{"formula": "CaVO3(110) slab", "sg": "P-1", "case": "top layer O, then O and Ca, from the bulk band edges", "xc": "HSE06", "electron affinity [eV]": 2.2}
{"formula": "In4Sn3O12", "sg": "P1", "case": "(01-1) surface, ending in 2 O over O, 2 O and InO, from the bulk band edges", "xc": "r²SCAN", "electron affinity [eV]": 5.6}
{"formula": "MgZn7Se8(110) slab", "sg": "F-43m", "case": "top layer MgZn3Se4, then Zn4Se4, from the bulk band edges", "xc": "r²SCAN", "electron affinity [eV]": 4.0}
{"formula": "CuSCN (copper thiocyanate)", "sg": "P63mc", "case": "(21-30) face, top layer CuSCN, then CuSCN, from the bulk band edges", "xc": "HSE06", "electron affinity [eV]": 2.4}
{"formula": "rutile germanium oxide(210) slab", "sg": "P42/mnm", "case": "top layer O, then O, Ge and O, from the bulk band edges", "xc": "HSE06", "electron affinity [eV]": 6.0}
{"formula": "Ca2Bi2O2S3(10-1) slab", "sg": "C2/m", "case": "top layer Ca, then O, from the bulk band edges", "xc": "HSE06", "electron affinity [eV]": 2.3}
{"formula": "GeF2 (germanium(II) fluoride)", "sg": "Pnma", "case": "(120) face, top layer F, then Ge, from the bulk band edges", "xc": "HSE06", "electron affinity [eV]": 2.4}
{"formula": "K2Cu3(SeO3)4(01-1) slab", "sg": "P-1", "case": "top layer O, then Se, from the bulk band edges", "xc": "HSE06", "electron affinity [eV]": 3.5}
{"formula": "SrCaO2", "sg": "R-3m", "case": "(10-17) surface, ending in half a plane of Ca over O, from the bulk band edges", "xc": "r²SCAN", "electron affinity [eV]": -0.2}
{"formula": "GaBr2 (gallium(II) bromide)", "sg": "Pnna", "case": "(100) face, top layer Ga, then half a plane of Br and 2 Br, from the bulk band edges", "xc": "r2SCAN+rVV10", "electron affinity [eV]": 3.2}
{"formula": "sperrylite (platinum diarsenide)", "case": "(110) face, top layer As, then Pt2As2, from the bulk band edges", "xc": "r²SCAN", "electron affinity [eV]": 4.7}
{"formula": "beta-LaSc3(BO3)4", "sg": "R32", "case": "(10-11) surface, ending in O over O and Sc, from the bulk band edges", "xc": "r²SCAN", "electron affinity [eV]": 2.1}